- cubic GaP: DFT-PBEsol maximum phonon frequency at Γ (simulation cell) 359.3 cm^-1, Poisson's ratio (Voigt–Reuss–Hill average) 0.242, polycrystalline P-wave velocity 6.128 km s⁻¹, S-wave velocity of the polycrystalline material 3.573 km s⁻¹, Debye temperature from elastic constants 434.1 K [lab value: Poisson's ratio = 0.31 (single crystal), longitudinal speed of sound = 6.32 km/s (298 K), transverse speed of sound = 3.75 km/s, Debye temperature = 444 K (from elastic constants)]
- CdPb3 [Pm-3m, #221]: DFT-PBEsol maximum phonon frequency at Γ (simulation cell) 78.05 cm^-1
- zincblende AlSb: DFT-PBEsol maximum phonon frequency at Γ (simulation cell) 336.1 cm^-1
- SnPb3O8 [Immm]: DFT-PBEsol maximum phonon frequency at Γ (simulation cell) 647.1 cm^-1
- nantokite (CuCl): DFT-PBEsol maximum phonon frequency at Γ (simulation cell) 254.8 cm^-1, Poisson's ratio (Voigt–Reuss–Hill average) 0.423, polycrystalline P-wave velocity 4.148 km s⁻¹, S-wave velocity of the polycrystalline material 1.515 km s⁻¹, Debye temperature from elastic constants 193.4 K [lab value: Poisson's ratio = 0.396 (zincblende, Hill average from single-crystal stiffnesses, ultrasonic pulse), longitudinal speed of sound = 3.512 km/s (zincblende, Hill average from single-crystal stiffnesses, ultrasonic pulse), transverse speed of sound = 1.456 km/s (zincblende, Hill average from single-crystal stiffnesses, ultrasonic pulse), Debye temperature = 240 K (sphalerite, 300 K)]
- antifluorite Na2S [Fm-3m, #225]: DFT-PBEsol maximum phonon frequency at Γ (simulation cell) 234.5 cm^-1
- PbSiO4 [I4_1md, #109]: DFT-PBEsol maximum phonon frequency at Γ (simulation cell) 792.6 cm^-1
- ordered K0.25Na0.75F [Pm-3m, #221]: DFT-PBEsol maximum phonon frequency at Γ (simulation cell) 359.8 cm^-1, mixing enthalpy with respect to Fm-3m NaF and Fm-3m KF 68.22 meV atom⁻¹
- Sr2ClF3 [Pn-3m]: DFT (LDA) maximum phonon frequency at Γ (simulation cell) 327.8 cm^-1
- AlPb3 [Pm-3m, #221]: DFT-PBEsol maximum phonon frequency at Γ (simulation cell) 102.6 cm^-1
- rocksalt CaSe [Fm-3m, #225]: DFT-PBEsol maximum phonon frequency at Γ (simulation cell) 198.9 cm^-1, Poisson's ratio (Voigt–Reuss–Hill average) 0.228, polycrystalline P-wave velocity 5.024 km s⁻¹, S-wave velocity of the polycrystalline material 2.984 km s⁻¹, Debye temperature from elastic constants 334.8 K
- AuCu3-type ScIn3: DFT-PBEsol maximum phonon frequency at Γ (simulation cell) 197.4 cm^-1, Poisson's ratio (Voigt–Reuss–Hill average) 0.313, polycrystalline P-wave velocity 3.759 km s⁻¹, S-wave velocity of the polycrystalline material 1.961 km s⁻¹, Debye temperature from elastic constants 232.8 K